Simulation summary

Crystal	Space group	System	Method	Result
Cs<sub>3</sub>Au<sub>2</sub>Cl	#71	-	GGA-PBEsol	harmonic mean of the directional hole effective masses 0.768 m_e; Voigt–Reuss–Hill shear modulus 5.14 GPa; Young's modulus E in the Hill approximation 13.41 GPa; Poisson's ratio (Hill) 0.304; aggregate compressional wave velocity V<sub>P</sub> 1.867 km/s
Ag3Cd	Pm-3m	-	r²SCAN	ρ 10.08 g/cm^3; mean nearest-neighbour distance 2.939 Å; lattice parameter along the a axis 4.157 Å; average of the 12 shortest interatomic distances from the Cd site 2.939 Å
ordered NaHf<sub>1.5</sub>Zr<sub>0.5</sub>N<sub>3</sub>	#8	-	r²SCAN	total (electronic + ionic) dielectric constant 33.7
Co<sub>2</sub>CuAl<sub>3</sub>	#65	-	r²SCAN	cell volume per atom 11.8 Å³ per atom
Cu2HgPbSSe3	Cm	-	PET-MAD-S 1.6 (machine-learned potential)	enthalpy of formation -0.28 eV/atom
BeSiSb<sub>2</sub>	#122	-	r²SCAN	Debye temperature (elastic) 347.4 K
ordered In<sub>0.2</sub>Ga<sub>0.2</sub>Al<sub>0.6</sub>N	#160	biaxial ε<sub>∥</sub> = -1.5%, (0001) plane	GGA-PBEsol	E<sub>strain</sub> 7.024 meV per atom; average in-plane stress (tensile positive) -6.459 GPa
ZrZnSi	#187	-	HISS	average DOS within approximately ±0.2 eV of the Fermi level 0.111 states/eV per atom